Calculated properties

Within DFT-r2SCAN, Rh_In^{0} in InRh2Nb2Sb in I-42d, #122 (24-atom supercell) is found to have a total spin magnetic moment of the cell of 2.092 μB and a maximum site-projected spin moment of 0.911 μB.
Li_i^{0} in Cs3H2F in P-3m1, #164 (24-atom supercell) was studied in DFT-r2SCAN (remark: doubtful: the moment doesn't fit the electron count, so bands are partly filled on this k-mesh), where its total spin magnetic moment of the cell equals 0.768 μB and its maximum site-projected spin moment equals 0.030 μB.
Within DFT-r2SCAN, Pb substituting for Al (site 3 of 4) in GaAlP2 in P3m1 (1 in 16) (remark: doubtful: the moment doesn't fit the electron count, so bands are partly filled on this k-mesh) is found to have a total spin magnetic moment of the cell of 0.556 μB and a maximum site-projected spin moment of 0.069 μB.
Within DFT (LDA), Fe_Ta^{0} in AlFeRuTa in F-43m, #216 (32-atom supercell) is found to have a total spin magnetic moment of the cell of 3.074 μB and a maximum site-projected spin moment of 2.538 μB.